Computed values

compound; system; theory; shortest adsorbate–surface N–C distance [Å]
N atom adsorbed on bare TaC(100); at an adsorbate coverage of 0.78 per square nanometre; vdW-DF2; 1.30